Computed values

According to HSE06 fit to orders, Monte Carlo, calcite-type VBO3 (transition: Curie) has a T_C (HSE06, energy mapping) of 27 K. Experimentally, it has a Curie temperature of 32.5 K (calcite type).